Computed values

Calculations on AlMe2Cl adsorbed on Co(0001), with a full layer of H in fcc hollows (1.19 intact molecules per nm²) with r2SCAN+rVV10 yield a nearest nonbonded approach of adsorbate Al to surface H of 2.30 Å and a largest Δd(Al-Cl) on adsorption of 0.026 Å.

Calculations on AlEt3 adsorbed on Si(110), with one H on each top Si atom (coverage 0.80 per nm², intact) with r2SCAN+rVV10 yield a nearest nonbonded approach of adsorbate Al to surface H of 2.27 Å.

With r2SCAN+rVV10, we obtain for AlMe3 adsorbed on 4H-SiC(0001), with one H on each top Si atom (1.02 intact molecules per nm²) a nearest nonbonded approach of adsorbate Al to surface H of 2.40 Å.